Crystal, Space group, Case, Functional, Remark, Result
orthorhombic Rb2CuAgHfTe4, C222, -, PBEsol, -, mean electron mass 0.50 m_e
tetragonal Fe2Ir3Zn, P4/mmm, "(110)-oriented surface, 3.8 Å film", r2SCAN, doubtful, work function 4.96 eV
LaTlI, -, "neutral La monovacancy in a sheet, 24-atom cell", r2SCAN, -, height between the outermost atoms 8.346 Å; mean outward shift of the defect site's first shell of neighbours -0.059 Å; largest shift of a host atom 0.178 Å
YRh4Ga2Al, R-3m, "neutral Rh vacancy (11-fold site), 32-atom cell", PBEsol, -, density of states within about 0.4 eV of the Fermi level 0.328 states/eV per atom
tetragonal NaLiS2, I-4m2, -, PBEsol, -, energy of mixing from LiS and NaS in the I4/mmm structure 55.32 meV/atom
TaNbW2Co8, P3m1, "Fe substituting for Co (site 2 of 4), 1 in 24", PET-OMat-S (machine-learned potential), -, substitution energy -0.07 eV
tetragonal Sr2SnO4, P4_2/ncm, "Pd-on-Sn substitution, 1 in 4", HSE06, -, substitution energy 4.21 eV
monoclinic W5MoIr5Cu, Pm, -, LDA, -, density of states within about 0.4 eV of the Fermi level 0.602 states/eV per atom
orthorhombic Ti5Pt5Ge2Si3, Imm2, "neutral Ge antisite on the Si site (site 2 of 2), 30-atom cell, from the pure elements", r2SCAN+rVV10+SOC, doubtful: it includes the strain energy of another functional's geometry, defect formation energy 0.22 eV
orthorhombic Cd5Hg2S6Se, Imm2, "neutral S antisite on the Hg site (next to 4 S), 28-atom cell", r2SCAN, "doubtful: the cell, or its vacuum, may be too small for this result", calculated widest gap near the Fermi level 1.154 eV; calculated gap between filled and empty levels 1.154 eV
tetragonal LaSc2Ga2, I4/mmm, "(100)-oriented surface, 6.6 Å film", rMS-RPBEl, -, work function 2.98 eV
RuIrNi2Al4, R-3m, "(11-20) surface, 4.1 Å film", HSE06, -, calculated band gap 0.00 eV
monoclinic Zr2In, C2/m, "(100)-oriented surface, 11.5 Å film", HSE06, -, calculated band gap 0.00 eV
monoclinic BaMg2MnSe4, P2_1/m, "neutral Ba monovacancy, 32-atom cell, from the pure elements", r2SCAN, doubtful: it includes the strain energy of another functional's geometry, defect formation energy 5.85 eV
Ca2La2Ru, P4/mmm, -, r2SCAN, -, density of states within about 0.4 eV of the Fermi level 0.907 states/eV per atom
Ga2SeS, R-3m, "neutral Ga-on-S antisite, 32-atom cell, from the pure elements", r2SCAN+D3(BJ), -, defect formation energy 3.61 eV